DFT results

Calculations on the Nᵢ defect in rhombohedral YOF with DD-RSH-CAM (remark: a lower state may be missing; the carriers may be the host's own; a charge may not be stable; the host's gap may be too wide; this method missed its lab check) yield a (3+/2+) defect level above the top of the valence band of 2.16 eV and a (3+/2+) defect level below the bottom of the conduction band of 6.36 eV. Calculations on the gas-phase dissociative electron attachment e⁻ + SeHEt → SeH + C2H5⁻ with CCSD(T)//ωB97X-D3(BJ) (remark: not checked against measurements) yield a 0 K thermochemical threshold energy of 2.84 eV. Calculations on the reaction Si-H* + SiH2Cl2 → Si-SiH2Cl* + HCl (ligand exchange on a hydrogen-ended surface) on H-terminated Si₀.₅Ge₀.₅(100)-(2×1) with one H per dimer atom (surface cell area 1.22 nm²) with transition-state theory on rev-vdW-DF2//r2SCAN+rVV10 (remark: not checked against measurements; one random arrangement of the alloy) yield a log10 of the number of barrier crossings per second per free site from the gas at 1 Torr, 100 °C of -17.8, a log10 of the number of barrier crossings per second per free site from the gas at 1 Torr, 200 °C of -13.6, a log10 of the number of barrier crossings per second per free site from the gas at 1 Torr, 300 °C of -10.9, a log10 of the number of barrier crossings per second per free site from the gas at 1 Torr, 400 °C of -8.9, a log₁₀ of the first-order rate constant for reaction from the adsorbed state, in s⁻¹, at 100 °C of -9.7 and a log₁₀ of the first-order rate constant for reaction from the adsorbed state, in s⁻¹, at 200 °C of -4.9. Calculations on the reaction MoO2Cl2 → MoOCl2* + O* at a full inhibitor layer of butylphosphonic acid (bound by BuPO3H2 → PC4H10O3* + ½ H2; 5.7 per nm²) on clean Ru(0001) surface (10 Pa gas pressure, 1.57 nm² cell) with transition-state theory on r2SCAN+rVV10 (remark: not checked against measurements; an inhibitor lifts off the surface, over an unknown barrier; from a constrained structure, not a true saddle; includes a rearrangement of the surface; other bonds change too; the adsorbed precursor is ionized, so this holds only at about one per cell; the inhibitors move aside, over an unknown barrier; the reference layer relaxed to a lower form; the top may be a constrained point on the way into the layer; with estimated vibrations) yield a log10(A / s⁻¹) for the reaction from the adsorbed state at 400 °C of 12.6 and a log10(k/s⁻¹) from the adsorbed state at 400 °C of -7.2. With PBEsol ΔSCF on r2SCAN+rVV10 geometries, we obtain for a C atom (bonded to 3 H and C; one of 2 alike) of intact adsorbed SiMe3(NEt2) on clean Mo(110) surface (areal coverage of 0.89 per square nanometer) (remark: not checked against measurements; the hole is probably overscreened in this small cell; a charge-transfer final state, so the main line may lie higher) a core-level C 1s binding-energy shift (relative to C bonded to 3 H and C in gaseous SiMe3(NEt2), after adding the adsorbate-free surface's work function) of -0.06 eV. Calculations on the reaction In* + 3 F* + 3 SiI4(g) → In vacancy + InI3(g) + 3 SiFI3(g) at a top In atom (originally bonded to 6 F) on (011̄2) surface of InF₃ (surface unit cell of 1.17 nm²) with r2SCAN+rVV10 (remark: this method missed its lab check on which materials etch) yield an overall energy of reaction per atom etched of 0.47 eV. With r2SCAN, we obtain for an O atom (bonded to 1 In and 3 Zn; 3.05 Å from the defect) at an O vacancy (charge +2; the missing O was bonded to 2 In and 1 Ga; nearest metals In at 2.5 Å, In at 2.6 Å, Ga at 2.6 Å, Ga at 3.2 Å and Zn at 3.2 Å) in a-InGaZnO₄ (cooling rate 3 K/ps) (remark: not checked against measurements; a learned potential made the glass; without the cell's charged background, about 0.2 eV higher per unit of positive charge; with the core hole its sign may differ) an O 1s binding energy shift without final-state effects, relative to the O average in the defect-free film of 0.13 eV and an initial-state O 1s core-level shift (CLS) from the same atom's binding energy in the pristine structure of -0.20 eV. Calculations on the reaction Al(CH3CH(CH2)CH3)3(g) + Co(CH2CHCH2)(CO)3(g) → CoAl(s) + 3 CH3C(CH2)CH3(g) + 3/2 C2H2(g) + 3 CO(g) + 5/2 H2(g) with rev-vdW-DF2 (remark: this method missed its lab check, putting depositions too far uphill) yield a ZPE-uncorrected reaction energy (electronic energies only) of 6.83 eV, a ΔG at 200 °C with each gas at 1 bar of 0.46 eV, a ΔG at 300 °C with each gas at 1 bar of -0.67 eV and a ΔG at 400 °C with each gas at 1 bar of -1.81 eV. Calculations on the F_Zr defect in ZrSi₂ [Cmcm] with RPBE (remark: not checked against measurements; a host atom left its site as it relaxed) yield an E_f − E_f,min for F sites, Zr-rich limit bounded by zero native defect formation energy of 3.46 eV, an E_f − E_f,min for F sites, Si-rich limit bounded by zero native defect formation energy of 0.00 eV and a formation energy relative to the most stable F site, at the midpoint of the chemical potential range of 1.24 eV. Calculations on the Na_In defect in ordered In₀.₇₅Al₀.₂₅As [P4̄3m] (ordered alloy) with HSE06 (remark: may be too deep; a charge may not be stable) yield a zero-phonon line energy E_ZPL for capture of an electron by the defect with charge -1 of 0.56 eV, a relaxation energy for electron capture in charge state -1 of 0.27 eV, a mean energy of the phonons coupled to electron capture by a center of charge -1 of 20 meV, a lower bound on the electron–phonon coupling strength (Huang–Rhys S) for electron capture at defect charge -1 of 13.6, a classical CC-diagram barrier to nonradiative electron trapping by a defect of charge -1 of 0.08 eV and an emission peak energy for radiative electron capture in charge state -1 of 0.29 eV. Calculations on the first transition state in the aqueous cleavage of the Si-Si bond of SiH(OH)-SiH2 in the ring SiH(OH)(SiH2)4 (a cluster model of amorphous silicon) by HF2⁻ (3 further explicit waters, etchant at 1 mol/L, associative path; at this point: Si-F forms) with ωB97M-V/SMD//B3LYP-D4 yield a Wiberg index of the scissile Si–Si bond to the leaving group of 0.93, a central Si atomic charge (IAO) of 0.83 e, a leaving Si atom charge (IAO) of 0.14 e and a Wiberg index of the developing Si···F bond of 0.20. With r2SCAN, we obtain for an isolated Zn atom dissolved in a-SiOₓ of composition x = 1.5 (lowest-energy site per supercell, averaged over supercells) (remark: not checked against measurements; the glass is a bond-switching model) a (2+/0) defect level above the top of the valence band of 0.41 eV. With HSE06, we obtain for substitutional N at the O site in amorphous Ga₂O₃ (O site originally coordinated by four Ga atoms at 1.86, 1.94, 2.05 and 2.08 Å) (remark: a learned potential made the glass; not checked against measurements, and a related check on crystals missed; a single hole may be bound too weakly; one site in one model) a (+/0) defect level below the bottom of the conduction band of 1.10 eV, a (0/−) defect level below the bottom of the conduction band of 1.65 eV, a (+/0) defect level above the top of the valence band of 2.52 eV and a (0/−) defect level above the top of the valence band of 1.98 eV. Calculations on the reaction 19/3 AlI3(g) + 5 NiCl2(g) → Ni5Al3(s) + 10/3 AlCl3(g) + 19/2 I2(g) with ωB97M(2) with measured sublimation enthalpies and rev-vdW-DF2's formation energy of the solid (remark: the same calculation in ωB97M-V missed its lab check) yield a ΔH_rxn(298 K) of -0.09 eV. With LAK on r2SCAN geometries, we obtain for a Zn atom (bonded to 4 O; 3.61 Å from the defect) at an O vacancy (charge 0; the missing O was bonded to 2 In and 1 Ga; nearest metals Ga at 1.6 Å, In at 1.8 Å, In at 1.9 Å, In at 3.1 Å and Ga at 3.3 Å) in non-crystalline In–Ga–Zn oxide with [In]:[Ga]:[Zn] = 4:2:3 (remark: such values missed their lab check; a learned potential made the glass) a ⁶⁷Zn quadrupole coupling constant (C_Q) of -18.8 MHz. Calculations on the Sn_Hf defect in m-HfO₂ (in the q = 0 charge state) with r2SCAN (remark: such values missed their lab check) yield an initial-state O 1s BE shift vs. pristine bulk (one atom, 3.6 Å from defect center) of 0.00 eV.